Calculated properties

| Formula | Case | Method | Remark | Minimum F–N distance [Å] | Mean change in the vectors of bonds distant from the dopant sites [Å] |
|---|---|---|---|---|---|
| free-standing HfO2 slab (parent phase: tetragonal P42/nmc, orientation: (101), cation layers: 6) | indexed on a 3.6 × 3.6 × 5.2 Å cell, bare, doped with 1 N for O and 1 F for O per 45 Å² cell, dopants in the second cation layer | r2SCAN+rVV10 | not checked against measurements; includes the doped film's leaving its phase | 4.21 | 0.49 |